Computed values

[r²SCAN-L] MgAl10O16 (R3m), element: Al: change of ²⁷Al's mean shielding with volume = 0.32 ppm per %, maximum ²⁷Al CSA span Ω = 21 ppm